First-principles data

| Formula | Space group | Case | Theory | Remark | Result |
|---|---|---|---|---|---|
| GeAsSe | Pnna, orthorhombic | interstitial ruthenium | HSE06 | a lower state may be missing; less sure for a partly filled d or f shell; this method missed its lab check | (0/-) CTL above the VBM 1.71 eV; (0/-) CTL below the CBM 0.60 eV |
| initially unpassivated, dimerized silicon (100) in the buckled p(2×2) structure, after taking up 3.4 HCl per nm² by adsorption | - | removal of one surface atom as SiCl2(g), 1.18 nm² cell | r²SCAN+rVV10 | not checked against measurements; an upper bound | lowest removal energy found among the sites, with any ligands supplied by the surface 5.72 eV |